Li2In4Bi2Se3S (C2) by DFT-HSE06 => computed E_g 0.0 eV
spinel cadmium aluminum oxide by TPSS => computed E_g 2.9 eV